Calculated properties

Crystal	Case	Method	Remark	Result
pair of neutral Mn and Br atoms in vacuum	lowest potential curve found, separated-atom asymptote set to zero	scalar-relativistic MP2	not checked against measurements; less sure, as one determinant describes the pair poorly	interatomic potential energy U(r) at r = 1 Å 109.1 eV; interatomic potential energy U(r) at r = 1.6 Å 6.094 eV; interatomic potential energy U(r) at r = 1.8 Å 0.668 eV
pair of neutral C and O atoms in vacuum	lowest potential curve found, separated-atom asymptote set to zero	scalar-relativistic Hartree-Fock	not checked against measurements	interatomic potential energy U(r) at r = 0.6 Å 65.92 eV; interatomic potential energy U(r) at r = 0.7 Å 26.77 eV; interatomic potential energy U(r) at r = 0.8 Å 6.873 eV; interatomic potential energy U(r) at r = 0.9 Å -2.660 eV; interatomic potential energy U(r) at r = 1 Å -6.616 eV
an isolated pair of neutral F and Cu atoms	lowest electronic state found, relative to the separate atoms	scalar-relativistic PBE0	not checked against measurements	interatomic potential energy U(r) at r = 1 Å 29.68 eV; interatomic potential energy U(r) at r = 1.1 Å 15.18 eV; interatomic potential energy U(r) at r = 1.2 Å 6.469 eV; interatomic potential energy U(r) at r = 1.3 Å 1.378 eV; interatomic potential energy U(r) at r = 1.4 Å -1.490 eV; interatomic potential energy U(r) at r = 1.5 Å -3.018 eV
pair of neutral Cu and Kr atoms in vacuum	lowest potential curve found, separated-atom asymptote set to zero	scalar-relativistic Hartree-Fock	not checked against measurements	interatomic potential energy U(r) at r = 0.6 Å 937.6 eV; interatomic potential energy U(r) at r = 0.7 Å 545.4 eV; interatomic potential energy U(r) at r = 0.8 Å 306.4 eV; interatomic potential energy U(r) at r = 0.9 Å 180.1 eV; interatomic potential energy U(r) at r = 1 Å 110.7 eV; interatomic potential energy U(r) at r = 1.1 Å 70.54 eV
pair of neutral Pt and Au atoms in vacuum	lowest potential curve found, separated-atom asymptote set to zero	scalar-relativistic CCSD(T)	not checked against measurements; lacks spin-orbit coupling, which matters here	interatomic potential energy U(r) at r = 2 Å 0.881 eV; interatomic potential energy U(r) at r = 2.2 Å -1.560 eV; interatomic potential energy U(r) at r = 2.4 Å -2.256 eV
pair of neutral Kr and Sr atoms in vacuum	lowest potential curve found, separated-atom asymptote set to zero	scalar-relativistic CCSD(T)	not checked against measurements	interatomic potential energy U(r) at r = 4 Å 0.053 eV
pair of neutral C and I atoms in vacuum	lowest potential curve found, separated-atom asymptote set to zero	scalar-relativistic LDA	not checked against measurements	interatomic potential energy U(r) at r = 0.2 Å 6037.3 eV; interatomic potential energy U(r) at r = 0.25 Å 3748.2 eV; interatomic potential energy U(r) at r = 0.3 Å 2465.8 eV; interatomic potential energy U(r) at r = 0.35 Å 1713.7 eV; interatomic potential energy U(r) at r = 0.4 Å 1242.0 eV; interatomic potential energy U(r) at r = 0.45 Å 919.7 eV
an isolated pair of neutral Rh and Cd atoms	lowest electronic state found, relative to the separate atoms	scalar-relativistic PBE0	not checked against measurements	interatomic potential energy U(r) at r = 1.4 Å 42.08 eV; interatomic potential energy U(r) at r = 1.5 Å 27.35 eV; interatomic potential energy U(r) at r = 1.6 Å 17.54 eV; interatomic potential energy U(r) at r = 1.8 Å 6.795 eV; interatomic potential energy U(r) at r = 2 Å 2.018 eV; interatomic potential energy U(r) at r = 2.2 Å 0.034 eV